DFT results

crystal & symmetry & system & method & result \\
\hline
orthorhombic zirconium molybdenum nitride (Zr3MoN6) & Cmc21 & - & DFT (r2SCAN) & density 6.06 g/cm³; signed distance to the hull of all other phases (positive above) 19 meV atom⁻¹; cohesive energy of the solid 6.52 eV per atom \\
tetragonal magnesium mercury zinc sulfide (MgHgZn2S4) & I-4 & light: 450, lifetime: 1, gap: HSE06, bands: semilocal & HSE06, with r2SCAN's spin-orbit correction & calculated band-gap energy (E_g) in the PV cell 2.59 eV \\
Na2CoAlO4 & P2/c & - & DFT (r2SCAN) & density 4.36 g/cm³; signed distance to the hull of all other phases (positive above) 14 meV atom⁻¹; cohesive energy of the solid 4.92 eV per atom \\
hexagonal indium vanadium oxide (InVO3) & P63mc & - & r2SCAN+U & density 5.97 g/cm³; signed distance to the hull of all other phases (positive above) 90 meV atom⁻¹ \\
monoclinic barium lanthanum oxide (BaLaO2) & Pm & - & DFT (r2SCAN) & formation enthalpy -2.96 eV per atom \\
tetragonal tantalum nickel iridium selenide (Ta2Ni4Ir3Se) & I-4m2 & - & r2SCAN+rVV10 & formation enthalpy -0.50 eV per atom \\
hexagonal Cr2CAs & P63/mmc & - & DFT (r2SCAN) & density 6.64 g/cm³; signed distance to the hull of all other phases (positive above) 71 meV atom⁻¹; cohesive energy of the solid 4.50 eV per atom; density of states at the Fermi level 0.41 per eV per atom \\
monoclinic gallium hafnium nitride (GaHf3N5) & P21/m & - & DFT (r2SCAN) & calculated band gap E_g 1.34 eV \\